Simulation summary

According to r²SCAN, InAl3Sc6N10 (No. 38) has an E_form of -1.63 eV/atom.

At the GGA-PBE level, MoVGe4 (010) (No. 11) (film 3.4 angstroms in thickness) shows an average nearest-neighbor distance of 2.532 Å, an extent of the slab's atomic coordinates along the surface normal of 1.956 Å and a minimum atomic pair distance r_min of 2.513 Å.

According to LDA, the (010) surface of MgCd3O4 (Cm) (7.1 Å film) has an ionization potential (IP) of 6.20 eV.

According to r²SCAN+D3(BJ), Sb_Mo (site 1 of 4) in ordered MoS0.25Se1.75 (No. 156) (25% Sb substitution) has a lattice parameter a of 3.366 Å, a cell length c of 26.11 Å, an average distance from the dopant site to its 6 nearest neighbors of 2.681 Å and a change in average atomic volume of 6.113 %.